B2 AlRu was studied in PET-OMat-S (machine-learned potential), where its longitudinal speed of sound in a polycrystal equals 6.417 km/s, its transverse speed of sound in a polycrystal equals 3.498 km/s and its elastic Debye temperature equals 487.0 K.
Within MACE-MPA-0 (machine-learned potential), rock-salt InN (keeping the ZrN lattice) is found to have a longitudinal speed of sound in a polycrystal of 6.738 km/s, a transverse speed of sound in a polycrystal of 3.672 km/s and an elastic Debye temperature of 529.0 K. As measured, unstrained InN (P63mc) has a Debye temperature of 660 K (298 K).
NbO (Pm-3m) was studied in PET-OMat-S (machine-learned potential), where its longitudinal speed of sound in a polycrystal equals 7.634 km/s, its transverse speed of sound in a polycrystal equals 4.229 km/s and its elastic Debye temperature equals 597.9 K. In experiments on it, the Debye temperature is 657 K (ordered defect NaCl, calorimetric, extrapolated to 0 K).
LiPt₇ (Fm-3m) (keeping the Pt₇Cu lattice) was studied in GFN1-xTB (tight binding), where its longitudinal speed of sound in a polycrystal equals 3.008 km/s, its transverse speed of sound in a polycrystal equals 0.991 km/s and its elastic Debye temperature equals 131.1 K.